formula	space group	system	functional	remark	result
Co2GaIr	F-43m	(110) surface, 6.2 Å thick film	HSE12s	doubtful: it includes the strain energy of another functional's geometry	E_surf 1.42 J/m2
thortveitite-type scandium pyrogermanate	-	-	TM	doubtful: it includes the strain energy of another functional's geometry	formation energy -2.62 eV atom⁻¹
NbPtPd4	Cmmm	(100) surface, 3.9 Å film	rev-vdW-DF2	-	density of states N(E) averaged over approximately EF ± 0.2 eV 1.003 states/eV per atom
plutonium ditelluride (PuTe2)	P4/nmm	(100) surface, 10.9 Å thick film	DFT-PBEsol	-	density of states N(E) averaged over approximately EF ± 0.2 eV 2.625 states/eV per atom; spin polarization near the Fermi level 95.41 %; largest on-site spin moment 4.911 Bohr magnetons
Ba4I4Po	C2/m	(110) surface, 9.2 Å thick film	rev-vdW-DF2	-	calculated smallest direct gap 0.203 eV
Al4As3Ga2N3	P3m1	Si substituting for As (next to 1 Al and 3 Ga), 1/9 substitution	DFT (r2SCAN)	-	a 3.530 angstrom; lattice constant c 17.85 angstrom; average distance from the impurity site to the 4 nearest atoms 2.310 angstrom; relative change in volume per atom -0.908 %
ordered Ta0.5Nb0.5CoCu	Cm	neutral vacancy on the Cu sublattice (next to 1 Co and 5 Cu), 36-atom supercell	DFT (r2SCAN)	-	mean outward displacement of first-shell atoms from the defect site -0.122 angstrom; largest displacement magnitude among host-lattice atoms 0.207 angstrom
MgPbS3Sn	P3m1	(11-20) surface, 4.0 Å thick film	HISS	-	calculated smallest direct gap 3.418 eV
Hf2Ti3Al2C3	R-3m	Sc substituting for Ti (3-fold site), 1 in 12	DFT-PBEsol	-	energy of substitution 0.50 eV
InPt4	I4/m	-	DFT-PBEsol	-	c33 289.4 GPa; c44 61.16 GPa; Poisson's ratio (Voigt–Reuss–Hill average) 0.394; longitudinal sound speed in the polycrystalline material 4.027 km/s; polycrystalline transverse sound velocity 1.683 km/s; θD from elastic constants 225.7 K
CuGaY2	P4/mmm	-	MACE-MPA-0 (machine-learned potential)	-	lowest optical phonon frequency at Γ (imaginary shown as negative) 96.51 cm^-1
Bi2FeHfO6	P2_1/c	-	AM05	-	net magnetic moment μ 0.40 μB/atom